Janus monolayer PbGeS$_{2}$ of SnS type with Ge–S in the top sublayer and Pb–S in the bottom sublayer (paraelectric phase, fully relaxed) was studied in r2SCAN (remark: not checked against measurements), where its relative energy E$_{rel}$ with the polar configuration as reference equals 190.52 meV per 4-atom cell.
a 2D SnGeSSe sheet with the SnS prototype structure, Ge and S on the upper face and Sn and Se on the lower face (diagonal polar variant, own equilibrium lattice constants) was studied in LDA (remark: not checked against measurements), where its relative energy E$_{rel}$ with the polar configuration as reference equals 28.43 meV per 4-atom cell.
Janus monolayer PbGeSe$_{2}$ of SnS type with Ge–Se in the top sublayer and Pb–Se in the bottom sublayer (polar shift rotated to zigzag, polar-phase lattice parameters) was studied in r²SCAN+rVV10 (remark: not checked against measurements), where its relative energy E$_{rel}$ with the polar configuration as reference equals 152.73 meV per 4-atom cell.
the SnS-type monolayer Ge$_{2}$SSe with Ge and S in the upper half and Ge and Se in the lower half (paraelectric phase, on the ferroelectric lattice) was studied in r2SCAN (remark: not checked against measurements; the gap closes away from the polar form, so it's sensitive to the k-mesh), where its relative energy E$_{rel}$ with the polar configuration as reference equals 910.21 meV per 4-atom cell.